{"formula": "clean W(110) vs. a-Si3N4, σ(NH2) = 4.3 nm⁻², σ(NH) = 4.3 nm⁻²", "case": "initial uptake of Mo(CO)6 after the inhibitor trimethylamine (100 Pa; a full layer wherever it stays), p_precursor = 10 Pa", "xc": "transition-state theory on rev-vdW-DF2//r²SCAN+rVV10 (no better than guessing on published processes)", "remark": "this method missed its lab check on sticking probabilities; first steps on ideal surfaces, not a film's selectivity; one patch of a glass that a learned potential made; the slab has a lower form; this approach missed its lab check on selectivity; uptake on W(110) is rough", "lg of the substrate-to-substrate uptake rate ratio, W(110) divided by Si3N4, T = 150 °C": 0.5, "lg of the substrate-to-substrate uptake rate ratio, W(110) divided by Si3N4, T = 250 °C": 0.0, "lg of the substrate-to-substrate uptake rate ratio, W(110) divided by Si3N4, T = 350 °C": -0.3}